Relaxed structures from a DFT study of these cases:
- a Se vacancy with added H near the interface of amorphous Al2O3 on monolayer WSe2
- a Se vacancy near the interface of amorphous Al2O3 on monolayer WSe2

They can include metastable forms and reference structures, such as a clean host or a free molecule. Learned potentials proposed many of the starting structures, and made any amorphous part.

A periodic cell (Al64H9O100Se31W16, charge -2, net moment 1 μB), relaxed in HSE06+D3(BJ):
220
Lattice="13.1978 0 0 0 11.4296 0 0 0 19.3007" pbc="T T T"
Se 1.08 0.627 1.613
Se 4.328 0.612 1.64
Se 7.596 0.622 1.601
Se 10.919 0.597 1.57
Se 4.324 6.295 1.642
Se 9.267 9.147 1.601
Se 2.654 9.17 1.635
Se 5.972 9.166 1.623
Se 12.565 9.195 1.65
Se 2.674 3.477 1.652
Se 5.973 3.46 1.657
Se 9.264 3.463 1.694
Se 1 6.309 1.693
Se 7.649 6.279 1.661
Se 10.936 6.316 1.748
Se 12.534 3.458 1.78
W 9.259 11.101 3.192
W 12.615 11.188 3.24
W 10.825 2.383 3.328
W 1.078 2.479 3.32
W 4.317 2.519 3.305
W 7.612 2.499 3.314
W 2.681 5.368 3.32
W 5.976 5.361 3.31
W 1.013 8.242 3.308
W 4.315 8.21 3.268
W 7.625 8.21 3.27
W 10.899 8.264 3.31
W 2.684 11.082 3.287
W 5.981 11.083 3.276
W 9.274 5.336 3.357
W 12.577 5.372 3.382
H 11.486 0.744 4.26
Se 4.344 0.598 4.942
Se 7.689 0.579 4.933
Se 2.688 9.174 4.932
Se 5.956 9.164 4.897
Se 9.261 9.253 4.91
Se 12.541 9.295 4.92
Se 1.032 0.604 4.95
Se 9.261 3.376 5.022
Se 12.529 3.363 4.958
Se 2.686 3.465 4.979
Se 5.965 3.454 4.963
Se 1.04 6.34 4.982
Se 4.336 6.326 4.95
Se 7.621 6.33 4.962
Se 10.912 6.358 4.989
H 1.291 7.372 7.024
H 1.645 11.018 6.986
H 9.443 6.237 7.33
H 7.379 8.733 7.595
O 12.263 0.675 7.677
O 6.883 9.53 7.823
O 9.64 10.403 7.786
O 1.419 10.577 7.816
O 1.309 2.365 7.933
O 9.363 5.51 7.947
O 1.222 7.634 7.962
Al 10.566 0.515 8.113
O 4.128 7.598 8.102
O 6.77 6.206 8.152
O 9.045 1.252 8.25
O 6.964 3.492 8.329
O 6.579 0.649 8.388
O 4.193 2.027 8.398
Al 12.883 2.266 8.435
O 11.541 3.294 8.399
O 11.947 6.068 8.4
O 12.052 9.051 8.366
Al 7.968 11.029 8.362
O 4.285 4.826 8.522
Al 5.239 9.022 8.464
O 4.173 10.407 8.612
Al 12.94 10.636 8.554
Al 5.272 3.394 8.678
Al 12.778 7.465 8.723
Al 10.81 4.811 8.834
Al 7.846 5.044 8.81
Al 5.263 6.393 8.873
Al 4.986 0.524 8.983
Al 2.631 7.409 9.014
Al 10.489 9.544 9.048
Al 2.521 2.105 9.066
Al 8.121 2.41 9.103
Al 2.379 10.375 9.343
O 9.193 3.786 9.543
O 11.285 11.118 9.659
O 5.832 8.105 9.803
O 2.232 5.939 9.874
O 9.684 8.31 9.891
O 2.623 0.569 10.004
O 0.645 10.188 10.017
O 8.28 10.581 10.104
O 13.069 1.82 10.223
Al 3.519 4.693 10.189
O 2.788 8.761 10.178
O 2.381 3.274 10.424
O 5.174 3.473 10.513
O 0.036 7.512 10.471
O 4.83 6.003 10.634
O 5.01 0.713 10.729
O 7.654 1.837 10.676
O 7.495 5.107 10.663
O 10.527 5.583 10.666
Al 11.876 0.797 11.139
Al 0.914 6.055 11.112
Al 8.434 9.049 11.103
Al 9.12 4.506 11.235
O 13.154 4.538 11.252
Al 10.588 7.334 11.283
Al 8.471 0.366 11.445
Al 13.092 9.293 11.359
Al 0.806 2.884 11.474
Al 5.647 7.724 11.468
Al 3.428 0.689 11.646
O 10.157 0.999 11.646
Al 6.058 1.879 11.553
Al 5.924 4.819 11.568
O 11.375 8.927 11.717
O 8.973 7.537 11.964
Al 2.9 8.765 11.965
O 6.799 8.995 11.994
O 10.338 3.549 12.152
Al 11.617 4.801 12.161
O 12.549 10.908 12.231
O 3.519 10.435 12.377
O 1.787 1.063 12.532
O 1.9 6.263 12.49
O 1.226 8.941 12.525
O 8.981 10.162 12.473
O 6.972 0.491 12.558
O 12.466 1.917 12.637
O 6.5 3.361 12.628
O 6.327 6.431 12.621
O 4.272 7.866 12.591
O 11.556 6.547 12.654
O 4.215 1.959 12.781
O 1.691 3.517 13.037
O 4.41 4.836 12.994
O 8.627 5.181 13.106
Al 7.985 6.817 13.13
Al 10.735 10.07 13.063
Al 10.497 1.996 13.197
Al 0.236 0.577 13.457
Al 7.264 9.732 13.569
O 8.635 2.276 13.732
Al 2.529 5.162 13.695
O 12.123 4.36 13.812
Al 4.88 6.54 13.765
Al 2.643 2.031 13.867
Al 5.105 3.284 13.886
Al 7.861 3.841 13.891
O 10.711 0.149 14.03
Al 7.441 1.068 14.143
Al 3.855 10.456 14.107
Al 11.701 7.144 14.282
O 7.789 8.108 14.314
Al 1.092 9.039 14.265
Al 0.381 3.607 14.35
O 10.869 8.763 14.37
O 5.486 10.04 14.582
O 0.412 10.617 14.671
O 3.251 0.534 14.835
O 0.866 1.93 14.828
O 6.443 4.376 14.829
O 3.458 6.261 14.798
O 2.793 9.176 14.808
O 7.838 10.922 14.765
O 6.06 1.879 14.901
O 10.883 2.396 14.947
O 3.575 3.273 14.916
O 0.11 7.722 14.911
O 1.321 4.949 15.016
Al 11.12 4.131 15.305
O 5.726 7.045 15.39
O 10.995 6.013 15.462
Al 10.561 0.732 15.707
O 9.286 4.245 15.838
Al 7.455 7.72 16.04
Al 10.474 9.023 16.116
O 12.708 3.673 16.214
O 8.836 1.275 16.309
Al 4.302 6.508 16.3
Al 5.682 10.226 16.358
O 12.181 0.604 16.479
Al 6.518 4.764 16.527
O 9.312 7.78 16.499
O 9.843 10.563 16.53
Al 0.121 10.656 16.497
Al 8.149 10.98 16.512
Al 3.137 0.594 16.606
Al 9.523 6.001 16.623
Al 2.947 9.04 16.628
Al 6.002 1.836 16.672
Al 0.237 1.938 16.653
Al 3.528 3.543 16.675
Al 0.799 4.866 16.692
Al 0.112 7.88 16.745
O 7.641 6.066 16.787
O 7.088 9.293 16.781
Al 8.877 2.887 16.948
O 4.743 4.868 16.946
O 12.073 9.143 16.854
O 1.262 9.251 16.948
O 3.989 10.463 16.915
O 6.51 0.223 17.044
O 1.44 0.558 17.03
O 4.253 1.944 17.117
O 7.069 3.18 17.213
O 1.918 3.625 17.279
O 3.678 7.692 17.312
O 0.415 6.36 17.411
O 10.191 2.839 18.078
O 10.199 5.429 18.108
H 11.75 2.312 18.33
H 10.338 3.776 18.342
O 12.742 2.162 18.373
H 10.471 5.996 18.831
H 13.08 2.762 19.058

A periodic cell (Al64H9O100Se31W16, charge -2, net moment 1 μB), relaxed in HSE06+D3(BJ):
220
Lattice="13.1978 0 0 0 11.4296 0 0 0 19.3007" pbc="T T T"
Se 1.078 0.561 1.608
Se 4.34 0.56 1.649
Se 10.916 0.554 1.594
Se 2.667 9.108 1.642
Se 5.986 9.13 1.65
Se 9.283 9.126 1.645
Se 12.584 9.085 1.615
Se 7.632 0.581 1.664
Se 2.666 3.413 1.666
Se 5.966 3.415 1.674
Se 9.235 3.432 1.696
Se 0.999 6.229 1.701
Se 4.322 6.242 1.654
Se 7.643 6.259 1.685
Se 12.524 3.405 1.781
Se 10.932 6.259 1.754
W 12.599 11.033 3.178
W 1.051 2.418 3.322
W 10.786 2.376 3.333
W 4.311 2.461 3.319
W 7.61 2.491 3.344
W 2.679 5.305 3.332
W 5.968 5.317 3.327
W 1.015 8.165 3.304
W 4.323 8.155 3.282
W 7.638 8.184 3.306
W 10.937 8.201 3.319
W 2.686 11.026 3.283
W 5.978 11.04 3.305
W 9.315 11.059 3.289
W 9.265 5.301 3.37
W 12.563 5.301 3.393
H 10.389 0.859 4.3
Se 0.966 0.512 4.914
Se 2.684 9.119 4.93
Se 5.953 9.12 4.924
Se 12.556 9.228 4.931
Se 4.319 0.547 4.961
Se 7.663 0.544 4.961
Se 12.516 3.288 4.97
Se 2.665 3.397 4.984
Se 5.944 3.415 4.986
Se 9.247 3.375 5.044
Se 1.032 6.272 4.989
Se 4.327 6.274 4.966
Se 7.613 6.292 4.978
Se 10.916 6.303 5.001
Se 9.3 9.173 4.957
H 1.284 7.381 7.018
H 1.63 11.021 6.974
H 9.438 6.259 7.344
H 7.378 8.745 7.602
O 12.257 0.687 7.679
O 6.881 9.541 7.828
O 9.637 10.417 7.786
O 1.413 10.587 7.811
O 1.304 2.375 7.93
O 9.356 5.523 7.95
O 1.215 7.642 7.955
Al 10.562 0.528 8.118
O 4.122 7.606 8.098
O 9.041 1.266 8.248
O 6.765 6.218 8.153
O 6.96 3.504 8.328
O 6.575 0.662 8.387
O 4.189 2.037 8.396
Al 12.878 2.278 8.433
O 11.535 3.305 8.4
O 11.938 6.08 8.4
O 12.047 9.064 8.364
Al 7.964 11.042 8.359
O 4.28 4.835 8.521
Al 5.233 9.031 8.459
O 4.169 10.417 8.608
Al 12.936 10.649 8.553
Al 5.268 3.404 8.677
Al 12.771 7.477 8.719
Al 10.804 4.822 8.836
Al 7.84 5.056 8.813
Al 5.256 6.403 8.873
Al 4.981 0.534 8.98
Al 2.624 7.419 9.008
Al 10.484 9.556 9.048
Al 2.517 2.116 9.062
Al 8.116 2.421 9.103
Al 2.374 10.386 9.337
O 9.187 3.797 9.544
O 11.28 11.129 9.66
O 5.822 8.115 9.801
O 2.226 5.949 9.87
O 9.677 8.32 9.888
O 2.619 0.58 10
O 0.641 10.2 10.014
O 8.276 10.593 10.102
O 13.064 1.831 10.222
Al 3.513 4.705 10.186
O 2.782 8.772 10.172
O 2.377 3.285 10.421
O 5.172 3.481 10.512
O 0.032 7.524 10.467
O 4.823 6.011 10.633
O 5.005 0.723 10.726
O 7.648 1.848 10.675
O 7.489 5.119 10.664
O 10.521 5.592 10.666
Al 11.871 0.808 11.138
Al 0.908 6.065 11.108
Al 8.429 9.061 11.1
Al 9.113 4.517 11.237
O 13.148 4.549 11.249
Al 10.582 7.344 11.28
Al 8.465 0.378 11.443
Al 13.087 9.304 11.355
Al 0.801 2.895 11.47
Al 5.641 7.735 11.466
Al 3.423 0.699 11.642
O 10.151 1.01 11.644
Al 6.051 1.893 11.55
Al 5.918 4.828 11.568
O 11.369 8.938 11.713
O 8.968 7.548 11.962
Al 2.894 8.777 11.96
O 6.794 9.006 11.99
O 10.332 3.56 12.153
Al 11.612 4.811 12.159
O 12.543 10.918 12.228
O 3.513 10.446 12.373
O 1.782 1.074 12.528
O 1.895 6.271 12.486
O 1.22 8.95 12.521
O 8.975 10.172 12.471
O 6.966 0.5 12.556
O 12.46 1.927 12.636
O 6.496 3.371 12.629
O 6.321 6.443 12.619
O 4.265 7.878 12.588
O 11.552 6.558 12.651
O 4.21 1.97 12.778
O 1.686 3.527 13.034
O 4.405 4.847 12.992
O 8.621 5.194 13.106
Al 7.979 6.829 13.127
Al 10.729 10.08 13.06
Al 10.491 2.006 13.196
Al 0.231 0.587 13.454
Al 7.259 9.746 13.564
O 8.629 2.285 13.732
Al 2.523 5.172 13.692
O 12.119 4.371 13.81
Al 4.873 6.552 13.762
Al 2.639 2.041 13.863
Al 5.101 3.295 13.885
Al 7.862 3.853 13.898
O 10.705 0.159 14.027
Al 7.432 1.08 14.14
Al 3.849 10.466 14.103
Al 0.376 3.617 14.347
Al 11.696 7.153 14.279
O 7.781 8.121 14.311
Al 1.087 9.047 14.261
O 10.864 8.772 14.366
O 5.48 10.051 14.578
O 0.408 10.626 14.667
O 3.245 0.544 14.832
O 0.861 1.94 14.825
O 6.437 4.386 14.829
O 3.451 6.271 14.795
O 2.788 9.186 14.805
O 7.83 10.934 14.764
O 6.053 1.889 14.901
O 10.878 2.405 14.946
O 3.569 3.283 14.914
O 0.104 7.731 14.909
O 1.316 4.958 15.014
Al 11.115 4.14 15.301
O 5.719 7.057 15.388
O 10.986 6.021 15.457
Al 10.554 0.74 15.704
O 9.275 4.254 15.829
Al 7.447 7.731 16.036
Al 10.469 9.033 16.111
O 12.702 3.682 16.212
O 8.833 1.284 16.312
Al 4.295 6.519 16.297
Al 5.676 10.238 16.354
O 12.175 0.611 16.473
Al 6.512 4.775 16.527
O 9.305 7.791 16.494
O 9.837 10.572 16.526
Al 0.115 10.664 16.492
Al 8.143 10.991 16.511
Al 3.131 0.604 16.603
Al 0.23 1.944 16.646
Al 9.515 6.013 16.616
Al 2.942 9.05 16.626
Al 5.996 1.847 16.671
Al 3.522 3.553 16.673
Al 0.793 4.875 16.69
Al 0.106 7.889 16.743
O 7.634 6.077 16.785
O 7.081 9.304 16.779
Al 8.872 2.898 16.948
O 4.737 4.879 16.945
O 12.067 9.152 16.851
O 1.256 9.26 16.945
O 3.984 10.474 16.912
O 6.504 0.234 17.044
O 1.434 0.567 17.025
O 4.247 1.954 17.115
O 7.063 3.19 17.214
O 1.913 3.637 17.279
O 3.671 7.702 17.31
O 0.406 6.368 17.408
O 10.19 2.857 18.074
O 10.191 5.44 18.101
H 11.742 2.328 18.322
H 10.335 3.797 18.332
O 12.733 2.164 18.365
H 10.459 6.003 18.828
H 13.078 2.754 19.053

A periodic cell (Al64H9O100Se31W16, net moment 1 μB), relaxed in HSE06+D3(BJ):
220
Lattice="13.1978 0 0 0 11.4296 0 0 0 19.3007" pbc="T T T"
Se 9.492 10.075 1.505
Se 4.551 1.53 1.626
Se 7.9 1.506 1.65
Se 4.55 7.203 1.622
Se 7.859 7.218 1.634
Se 2.881 10.087 1.625
Se 6.183 10.084 1.56
Se 12.791 10.101 1.625
Se 1.256 1.533 1.663
Se 11.111 1.518 1.672
Se 2.89 4.373 1.658
Se 6.219 4.357 1.661
Se 9.49 4.39 1.712
Se 12.765 4.416 1.736
Se 1.222 7.228 1.681
Se 11.144 7.291 1.73
W 4.56 9.127 3.246
W 7.862 9.207 3.188
W 9.519 0.405 3.268
W 6.209 0.542 3.252
W 2.913 0.566 3.282
W 12.795 0.566 3.294
W 1.251 3.434 3.334
W 4.551 3.421 3.303
W 7.859 3.403 3.332
W 2.91 6.277 3.301
W 6.2 6.279 3.291
W 9.484 6.305 3.341
W 1.234 9.156 3.298
W 11.093 9.295 3.263
W 11.12 3.414 3.352
W 12.781 6.313 3.366
Se 7.885 1.398 4.926
Se 11.1 1.424 4.948
Se 1.262 1.51 4.94
Se 4.577 1.497 4.929
Se 4.562 7.242 4.927
Se 1.268 7.252 4.947
Se 7.847 7.348 4.915
Se 2.93 10.081 4.914
Se 6.24 10.085 4.886
Se 2.913 4.379 4.971
Se 6.199 4.37 4.962
Se 9.478 4.379 4.998
Se 12.782 4.376 5.002
Se 11.091 7.386 4.958
Se 12.748 10.132 4.962
H 9.799 10.153 6.773
H 2.058 0.031 6.978
H 1.505 8.004 7.018
H 7.243 6.864 7.196
H 9.861 6.809 7.46
O 9.748 10.613 7.613
O 12.8 1.338 7.72
O 1.767 11.115 7.824
O 7.024 10.226 7.874
O 1.831 3.115 7.966
O 9.712 6.008 7.964
O 1.448 8.218 7.968
O 7.097 6.624 8.125
O 4.434 8.109 8.1
O 9.498 1.67 8.171
Al 11.187 1.83 8.334
O 7.334 3.99 8.262
Al 8.214 11.418 8.302
O 4.613 2.5 8.399
O 12.304 6.483 8.385
O 12.297 9.645 8.36
O 7.066 1.348 8.503
Al 0.266 2.841 8.501
O 11.829 3.566 8.473
O 4.659 5.315 8.538
Al 5.581 9.564 8.475
Al 0.052 11.196 8.528
Al 5.653 3.882 8.717
Al 12.983 8.003 8.714
O 4.483 10.944 8.665
Al 11.134 5.271 8.903
Al 8.266 5.41 8.854
Al 5.534 6.924 8.934
Al 5.419 1.002 8.993
Al 8.346 2.702 8.992
Al 2.896 7.991 8.967
Al 2.983 2.652 9.116
Al 10.73 10.267 9.074
Al 2.71 10.934 9.368
O 9.555 4.208 9.513
O 11.623 0.394 9.568
O 2.506 6.499 9.794
O 6.157 8.496 9.77
O 10.195 8.85 9.907
O 2.97 1.126 10.041
O 0.956 10.727 9.995
O 8.896 11.067 10.007
Al 3.776 5.292 10.159
O 3.095 9.291 10.173
O 0.322 2.385 10.253
O 2.811 3.82 10.475
O 5.692 3.878 10.508
O 0.256 8.014 10.466
O 7.862 5.616 10.615
O 5.138 6.426 10.644
O 5.416 1.183 10.739
O 8.114 2.321 10.687
O 10.897 6.049 10.656
Al 1.226 6.59 11.092
Al 8.914 9.536 11.097
Al 12.318 1.346 11.182
Al 9.486 4.966 11.245
O 0.332 5.038 11.253
Al 11.05 7.857 11.279
Al 8.932 0.867 11.433
Al 0.261 9.849 11.377
Al 6.487 2.38 11.52
Al 1.234 3.397 11.548
Al 6.072 8.288 11.477
Al 6.277 5.286 11.571
Al 3.828 1.209 11.661
O 10.596 1.509 11.674
O 11.771 9.473 11.804
O 9.404 8.021 11.943
O 7.238 9.549 11.908
Al 3.272 9.273 11.958
O 12.995 0.033 12.228
O 10.728 4.037 12.157
Al 12.001 5.287 12.186
O 2.312 6.754 12.411
O 3.877 10.951 12.373
O 7.402 0.957 12.539
O 2.176 1.627 12.539
O 1.595 9.431 12.518
O 9.391 10.678 12.46
O 6.918 3.845 12.634
O 6.731 6.961 12.567
O 4.676 8.395 12.559
O 12.876 2.455 12.658
O 11.959 7.04 12.656
O 4.609 2.467 12.789
O 4.844 5.336 12.994
O 2.091 4.058 13.073
O 9.003 5.667 13.07
Al 8.392 7.321 13.105
Al 11.113 10.575 13.122
Al 10.898 2.501 13.236
Al 0.643 1.112 13.487
Al 7.664 10.284 13.527
Al 2.908 5.697 13.682
Al 5.288 7.05 13.735
O 9.041 2.774 13.757
O 12.514 4.867 13.832
Al 3.051 2.557 13.886
Al 5.51 3.781 13.891
Al 8.252 4.333 13.89
O 11.124 0.662 14.059
Al 7.829 1.572 14.124
Al 4.238 10.975 14.1
Al 12.092 7.653 14.29
O 8.175 8.634 14.267
Al 1.474 9.56 14.263
Al 0.778 4.138 14.39
O 11.253 9.266 14.402
O 5.883 10.573 14.546
O 0.804 11.14 14.685
O 8.249 0.011 14.764
O 3.63 1.049 14.838
O 6.85 4.877 14.831
O 3.853 6.793 14.756
O 3.181 9.689 14.793
O 6.458 2.379 14.897
O 1.259 2.454 14.853
O 3.98 3.788 14.925
O 0.501 8.239 14.917
O 11.291 2.906 14.981
O 1.715 5.498 15.026
Al 11.516 4.647 15.331
O 6.125 7.556 15.351
O 11.387 6.527 15.473
Al 10.961 1.24 15.743
O 9.7 4.757 15.882
Al 7.847 8.237 16.006
Al 10.872 9.528 16.145
O 13.116 4.204 16.234
Al 4.7 7.026 16.265
Al 6.082 10.747 16.328
O 9.26 1.786 16.371
Al 8.548 0.062 16.515
O 12.578 1.122 16.529
Al 6.914 5.276 16.525
O 9.693 8.295 16.497
O 10.242 11.069 16.548
Al 0.52 11.173 16.516
Al 3.531 1.111 16.61
Al 9.911 6.519 16.635
Al 3.346 9.553 16.611
Al 6.399 2.347 16.669
Al 0.625 2.458 16.676
Al 3.929 4.063 16.681
Al 1.209 5.405 16.706
Al 0.513 8.399 16.75
O 8.029 6.584 16.775
O 7.477 9.804 16.759
O 5.139 5.394 16.935
O 12.473 9.656 16.882
O 4.389 10.977 16.897
O 6.908 0.734 17.042
Al 9.272 3.404 16.99
O 1.665 9.771 16.953
O 1.835 1.087 17.061
O 4.65 2.459 17.123
O 7.457 3.692 17.226
O 2.324 4.164 17.3
O 4.075 8.2 17.289
O 0.812 6.887 17.44
O 10.589 5.998 18.147
O 10.547 3.413 18.176
H 12.105 2.924 18.344
O 13.1 2.751 18.404
H 10.687 4.365 18.397
H 10.856 6.623 18.822
H 0.264 3.436 18.979

A periodic cell (Al64H9O100Se31W16, charge -1, net moment 2 μB), relaxed in HSE06+D3(BJ):
220
Lattice="13.1978 0 0 0 11.4296 0 0 0 19.3007" pbc="T T T"
Se 10.884 0.769 1.516
Se 1.003 0.768 1.621
Se 4.287 0.767 1.627
Se 7.587 0.776 1.604
Se 2.634 3.619 1.644
Se 5.943 3.613 1.648
Se 4.29 6.451 1.621
Se 7.608 6.454 1.638
Se 2.623 9.332 1.619
Se 5.938 9.332 1.607
Se 9.241 9.325 1.59
Se 12.536 9.333 1.606
Se 9.226 3.629 1.662
Se 12.525 3.658 1.697
Se 0.973 6.47 1.672
Se 10.898 6.481 1.71
W 9.28 11.255 3.205
W 12.492 11.267 3.212
W 10.871 2.6 3.253
W 0.989 2.664 3.301
W 4.283 2.665 3.295
W 7.598 2.655 3.299
W 2.65 5.517 3.299
W 5.945 5.523 3.291
W 9.238 5.51 3.326
W 0.976 8.402 3.287
W 4.283 8.366 3.252
W 7.596 8.381 3.257
W 10.884 8.416 3.284
W 2.639 11.235 3.274
W 5.948 11.241 3.264
W 12.531 5.525 3.35
H 10.873 0.773 4.113
Se 0.932 0.746 4.905
Se 7.653 0.733 4.914
Se 4.297 0.75 4.932
Se 5.94 3.613 4.944
Se 1.002 6.492 4.946
Se 4.3 6.479 4.932
Se 7.587 6.495 4.943
Se 2.652 9.329 4.917
Se 5.925 9.326 4.887
Se 9.244 9.388 4.898
Se 12.502 9.419 4.923
Se 9.266 3.549 4.962
Se 12.497 3.545 4.957
Se 2.636 3.611 4.958
Se 10.875 6.515 4.966
H 1.291 7.374 7.036
H 1.633 11.047 7.02
H 9.443 6.234 7.383
O 12.239 0.635 7.684
H 7.37 8.591 7.736
O 6.884 9.422 7.839
O 9.63 10.347 7.8
O 1.399 10.555 7.814
O 1.302 2.302 7.928
O 9.359 5.467 7.946
O 1.224 7.61 7.979
Al 10.549 0.461 8.143
O 4.124 7.541 8.111
O 9.027 1.201 8.247
O 6.769 6.162 8.153
O 6.546 0.534 8.342
O 6.97 3.437 8.333
O 4.19 1.976 8.397
Al 12.876 2.221 8.45
O 11.551 3.268 8.386
O 11.936 6.042 8.377
O 12.045 9.009 8.362
Al 7.95 10.951 8.38
O 4.292 4.769 8.527
Al 5.226 8.969 8.487
O 4.149 10.347 8.604
Al 12.924 10.599 8.566
Al 5.277 3.337 8.695
Al 12.775 7.427 8.734
Al 10.816 4.779 8.841
Al 7.843 5 8.82
Al 5.262 6.34 8.888
Al 4.969 0.462 8.979
Al 2.63 7.36 9.031
Al 2.517 2.054 9.068
Al 8.147 2.379 9.118
Al 10.485 9.489 9.063
Al 2.365 10.323 9.347
O 9.205 3.748 9.551
O 11.278 11.067 9.671
O 5.82 8.047 9.822
O 2.224 5.885 9.873
O 9.677 8.253 9.898
O 2.617 0.518 10.004
O 0.637 10.131 10.016
O 8.275 10.523 10.116
O 13.061 1.77 10.227
Al 3.512 4.642 10.19
O 2.786 8.713 10.189
O 2.378 3.222 10.424
O 5.179 3.413 10.521
O 0.029 7.46 10.479
O 4.821 5.942 10.643
O 5.005 0.655 10.724
O 7.642 1.775 10.661
O 7.494 5.057 10.667
O 10.536 5.539 10.667
Al 0.912 6.004 11.121
Al 8.437 8.996 11.121
Al 11.872 0.752 11.155
Al 9.125 4.472 11.247
O 13.156 4.486 11.259
Al 10.594 7.285 11.295
Al 13.091 9.245 11.369
Al 8.465 0.316 11.452
Al 6.047 1.829 11.548
Al 0.808 2.829 11.485
Al 5.649 7.678 11.489
Al 3.425 0.635 11.648
Al 5.919 4.768 11.576
O 10.15 0.955 11.652
O 11.371 8.882 11.72
O 8.979 7.484 11.979
Al 2.899 8.712 11.977
O 6.803 8.945 12.009
O 10.338 3.504 12.16
Al 11.623 4.749 12.172
O 12.55 10.86 12.236
O 3.516 10.386 12.383
O 1.782 1.021 12.531
O 1.908 6.216 12.492
O 1.224 8.892 12.532
O 8.98 10.115 12.485
O 6.966 0.447 12.556
O 12.463 1.869 12.642
O 6.5 3.307 12.63
O 6.329 6.381 12.629
O 4.273 7.817 12.607
O 11.563 6.497 12.661
O 4.216 1.908 12.781
O 1.695 3.47 13.044
O 4.414 4.785 13.004
O 8.627 5.13 13.111
Al 7.987 6.768 13.144
Al 10.734 10.021 13.073
Al 10.496 1.95 13.21
Al 0.234 0.529 13.463
Al 7.266 9.681 13.586
Al 2.534 5.117 13.701
O 8.634 2.226 13.751
O 12.126 4.309 13.822
Al 4.885 6.489 13.779
Al 2.646 1.983 13.869
Al 5.103 3.233 13.893
Al 7.849 3.786 13.877
O 10.716 0.102 14.036
Al 7.428 1.021 14.14
Al 3.857 10.408 14.112
Al 11.709 7.095 14.289
O 7.794 8.06 14.329
Al 1.094 8.993 14.271
Al 0.387 3.563 14.358
O 10.876 8.713 14.376
O 5.488 9.992 14.59
O 0.412 10.57 14.68
O 3.248 0.487 14.838
O 0.86 1.881 14.833
O 6.449 4.325 14.833
O 3.464 6.21 14.811
O 2.795 9.129 14.815
O 7.836 10.884 14.774
O 6.055 1.83 14.907
O 3.574 3.222 14.924
O 0.117 7.674 14.92
O 10.889 2.346 14.961
O 1.323 4.906 15.022
Al 11.127 4.084 15.317
O 5.734 6.993 15.404
O 11.006 5.968 15.472
Al 10.559 0.678 15.715
O 9.312 4.201 15.878
Al 7.461 7.67 16.056
Al 10.479 8.97 16.12
O 12.718 3.626 16.227
O 8.855 1.224 16.348
Al 4.308 6.461 16.313
Al 5.684 10.182 16.366
O 12.175 0.547 16.498
Al 6.527 4.717 16.531
O 9.317 7.732 16.515
O 9.844 10.507 16.532
Al 0.121 10.602 16.504
Al 8.152 10.935 16.52
Al 3.136 0.551 16.608
Al 0.219 1.879 16.643
Al 9.535 5.953 16.635
Al 2.951 8.994 16.633
Al 6.003 1.791 16.678
Al 3.535 3.503 16.682
Al 0.81 4.828 16.698
Al 0.116 7.831 16.749
O 7.651 6.015 16.804
O 7.09 9.247 16.793
O 12.076 9.091 16.867
O 3.99 10.42 16.924
O 1.437 0.518 17.039
Al 8.887 2.841 16.971
O 4.755 4.822 16.958
O 1.266 9.204 16.962
O 6.513 0.178 17.057
O 4.254 1.899 17.126
O 7.074 3.131 17.224
O 1.939 3.614 17.31
O 3.683 7.648 17.324
O 0.407 6.314 17.429
O 10.187 2.819 18.127
O 10.22 5.407 18.133
H 11.741 2.312 18.325
O 12.734 2.137 18.376
H 10.335 3.766 18.361
H 10.578 6.014 18.78
H 13.1 2.804 18.971
